- ZrGe2SiO8 (P1, no. 1): SevenNet-0 (machine-learned potential) relative energy vs. the C2 ordering with 100% heteroatomic pairs -3.868 meV per atom